First-principles data

DFT-HSE06 run on NdGdCu₂O₂S₂ (P4mm) (remark: 4f levels left out) finished: theoretical minimum vertical gap between the valence and conduction bands = 2.80 eV
DFT-HSE06 run on Bi₅Zr₂O₁₂ (C2/m) finished: theoretical band gap Eg = 0.55 eV
DFT-r2SCAN run on SrCoAgP (P4/nmm) finished: bulk modulus B0 = 64 GPa
DFT-r2SCAN run on La₂Zn₅Sn (Cmcm) finished: La 5d electron count per atom (filled states) = 2.7, EF-referenced center of mass of the occupied La 5d partial DOS = -2.04 eV, La 4f electron count per atom (filled states) = 0.2, EF-referenced center of mass of the occupied La 4f partial DOS = -1.30 eV, Zn 3d electron count per atom (filled states) = 10, EF-referenced center of mass of the occupied Zn 3d partial DOS = -7.32 eV
r2SCAN+U+rVV10 run on Tl₂CuCrBr₆ (Fm-3m) finished: average atomic basin volume of thallium from Bader analysis = 30.8 Å3, average atomic basin volume of copper from Bader analysis = 11.9 Å3, average atomic basin volume of chromium from Bader analysis = 10.4 Å3, average atomic basin volume of bromine from Bader analysis = 30.6 Å3
DFT-r2SCAN run on Mg₃Al₈ (C2/m) finished: Al 3p PDOS at EF (states/eV/Al atom) = 0.32
DFT-r2SCAN run on CrNi₂Pt₃ (Cmmm) finished: average atomic basin volume of chromium from Bader analysis = 9.4 Å3, average atomic basin volume of nickel from Bader analysis = 10.2 Å3, average atomic basin volume of platinum from Bader analysis = 17.0 Å3
DFT-r2SCAN run on Ca2MnGe2 (C2/m) finished: largest on-site spin moment (sphere-integrated) = 3.86 Bohr magnetons